DFT results

| Formula | Case | Functional | Remark | Result |
|---|---|---|---|---|
| *MoO2I2 → *MoO2I + *I on Mo(110) predosed with carbon to 8.9 atoms nm⁻² | periodic surface cell of 1.12 square nanometres | optB88-vdW//rev-vdW-DF2 | the same calculation in rev-vdW-DF2 missed its lab check on clean surfaces' barriers; the surface itself rearranges; the layer rearranges into a higher form than its reference, and a lower one may exist; it may split as it lands; the layer has a lower arrangement that the search missed; may include a further rebuilding of the surface; the top lies below the separated reactants or products | Ea from the adsorbed reactant 0.14 eV |
| CO* dissociation to C* and O* on the Ru(0001) surface in the presence of preadsorbed oxygen (11.8 atoms/nm²) | periodic surface cell of 1.02 square nanometres | rev-vdW-DF2 | this method missed its lab check on clean surfaces' barriers | Ea from the adsorbed reactant 3.91 eV; ETS − E(separately adsorbed products) 1.67 eV; transition-state energy referenced to the vapor-phase reactant 2.25 eV; change in transition-state energy from the clean surface, with both energies relative to the gas 2.25 eV |